DFT results

Formula	Space group	Functional	Remark	Mixing energy relative to Fe2CoNi and Fe2CoPd in the Pmma structure [meV atom⁻¹]
PdNi3Co4Fe8	Pmm2, #25	DFT-PBEsol	doubtful: the cell and its end members may not have kept one structure	13.06